Within r²SCAN, Sb on the Ge site next to an O-site vacancy (Sb_Ge–V_O) in rutile GeO2 (P4_2/mnm) (charge state +1) (remark: such values missed their lab check) is found to have an initial-state O 1s core-level binding-energy shift relative to the perfect crystal (single atom 2.9 Å from the defect center, lower value of the 2 inequivalent sites at that distance) of 0.17 eV, an initial-state ΔEB(O 1s) w.r.t. perfect crystal (avg. of 2 atoms at r = 2.9 Å from defect center, higher-valued of 2 site types at this r) of 0.48 eV, an initial-state O 1s BE shift vs. the perfect crystal (avg. of 2 atoms, 3.3 Å from defect center) of 0.62 eV, an initial-state O 1s core-level shift ΔEB with respect to the perfect crystal for the atom at 3.5 Å from the defect centre of 0.44 eV, an initial-state Ge 2p core-level shift ΔEB with respect to the perfect crystal for the atom at 3.8 Å from the defect centre of 0.18 eV and an initial-state O 1s core-level shift ΔEB with respect to the perfect crystal for the atom at 4.1 Å from the defect centre of 0.49 eV.
Within RPBE//rev-vdW-DF2, SiH4/C54-TiSi2(131) (Si/Ti-terminated, axis convention a < b < c) (remark: the same calculation in rev-vdW-DF2 missed its lab check on binding energies; some starts fell apart, so it may be short-lived) is found to have a Gibbs adsorption energy within the harmonic approximation at 200 °C and 10 Pa of 0.70 eV, a Gibbs adsorption energy within the harmonic approximation at 300 °C and 10 Pa of 0.94 eV and a Gibbs adsorption energy within the harmonic approximation at 400 °C and 10 Pa of 1.17 eV.
Within r2SCAN+rVV10, ZnEt2 adsorbed on bare β-Si3N4(10-10) (coverage 0.76 per nm², intact) (remark: at best metastable, as a reacted form is lower in r2SCAN+rVV10) is found to have a q_ads (Bader, net) of -0.02 e and a VL shift upon adsorption of -0.08 eV.
Within DD-r2SCAN, C on the Al site (C_Al) in AlN (net magnetization 1 μB (q = 0), 0 μB (q = -1)) (remark: from an extrapolated curve; such barriers missed their lab check, and real ones can be far lower) is found to have an Eb,p (classical, CC diagram, q = -1 before capture) of 1.68 eV.
Within r2SCAN ΔSCF, an O atom (neighbours Ga at 1.89 Å (which has 4 O), Zn at 1.93 Å (4 O), Zn at 1.96 Å (4 O); 2.8 Å from the defect) at an O vacancy holding one H (charge -1; as H on metal; the missing O was bonded to 1 Ga and 2 Zn; nearest metals Zn at 1.2 Å, Zn at 1.8 Å, Ga at 1.9 Å, Zn at 3.3 Å and Ga at 3.8 Å) in reduced-density amorphous InGaZnO4 (ρ = 5.53 g cm⁻³) (remark: not checked against measurements; a learned potential made the glass; it may ionize in a larger cell; metals trap two of the electrons, and in HSE06 such forms are almost never as stable as charge +1; without the cell's charged background, about 0.2 eV higher per unit of positive charge) is found to have an O 1s BE shift vs. mean O BE of the defect-free film of -0.29 eV.
Cu on the Zn site next to Ga on the Zn site (Cu_Zn–Ga_Zn) in ZnO (charge +1, spin 1/2, about C1 symmetry, nucleus: O with 4 Zn at 1.97 to 1.98 Å, 4.97 Å from the atom with the most spin) was studied in r2SCAN on HSE06 geometries (remark: in a test radical the isotropic part was over 25% off the all-electron value), where its a_iso(¹⁷O) equals -2.06 MHz and its electron–nuclear dipolar coupling constant T for ¹⁷O (A∥ = A_iso + 2T) equals -1.15 MHz.
Within GGA-PBEsol, La at the Σ3 (111)[1-10] symmetric tilt grain boundary in bcc Mo (one solute atom per 0.69 nm²) (remark: the same calculation in r2SCAN missed its lab check) is found to have a segregation energy at the preferred site with respect to the substitutional position in bulk Mo (negative = exothermic) of -1.84 eV.
Within harmonic transition-state theory on optB88-vdW//rev-vdW-DF2, the reaction CH3OH* → CH2OH* + H* on Ir(111) precovered with 2.9 PF3 per nm² (1.03 nm² cell) (remark: the same calculation in rev-vdW-DF2 missed its lab check on clean surfaces' barriers) is found to have a log10 k_fwd (s⁻¹) at 200 °C of 5.4, a log10 k_fwd (s⁻¹) at 300 °C of 6.7, a log10 k_fwd (s⁻¹) at 400 °C of 7.7 and a log10 of the reverse rate constant in s⁻¹ at 300 °C, per site at unit coverages of 5.4.
α-Ga2O3 (R-3c) with F on 2.08% of the O sites (1.3×10²¹ cm⁻³) (periodic array of neutral dopants, at the undoped r2SCAN lattice, no spin-orbit coupling) was studied in TASK on r2SCAN geometries (remark: the same calculation in HSE06 missed its lab check), where its computed band gap change of the undoped host at the same electron concentration in a jellium background equals -0.036 eV, its optical mass m_opt with the donors replaced by host atoms and jellium at the same free-electron count equals 0.445 mₑ and its Drude plasma frequency of the pristine host with the same electron concentration and a uniform compensating background equals 2.00 eV.
C on the Al site next to Zr on the Al site (C_Al–Zr_Al) in α-Al2O3 (charge +2, atom: O with 1 C at 1.30 Å and 1 Al at 2.01 Å, 1.3 Å from the defect) was studied in r²SCAN, where its ground-state partial charge on oxygen from Bader analysis equals -1.37 e and its Δq_Bader(O) relative to the pristine bulk equals 0.30 e.
Within HSE, migration of the Ta interstitial in zircon-type ZrSiO4 (path: the lowest for long-range travel along one line, charge +2) (remark: not checked against measurements) is found to have an E_mig of 0.30 eV and a volume of migration, defined as +∂Em/∂p of 1.2 Å³.
An O atom (bonded to 2 In and 2 Ga; to 1 In and 2 Ga without the defect; 3.36 Å from the defect) at interstitial H (charge +1; as a hydroxyl; nearest metals Ga at 2.5 Å, In at 2.6 Å, Ga at 2.7 Å, Ga at 2.8 Å and In at 3.2 Å) in a-In-Ga-O (cation ratio In:Ga = 1:2) was studied in LAK on r2SCAN geometries (remark: such values missed their lab check; a learned potential made the glass), where its electric quadrupole coupling constant C_Q of the O-17 nucleus equals -3.33 MHz.